Task: estimate the DFT (PBEsol) result for InAl3B2Sb6 (P3m1, No. 156).
Answer: formation energy 0.24 eV/atom

Q: What does hybrid DFT (HSE06) give for La2Rh3Ge (R-3m, No. 166) (remark: doubtful: it includes the strain energy of another functional's geometry)?
A: The formation energy is -1.00 eV/atom.

Task: estimate the SCAN result for Rh7Al (Fm-3m, No. 225) (remark: doubtful: it includes the strain energy of another functional's geometry).
Answer: formation energy -0.31 eV/atom

Task: estimate the optB88-vdW result for BaSr2CaSe4 (P2/m, No. 10).
Answer: formation energy -2.31 eV/atom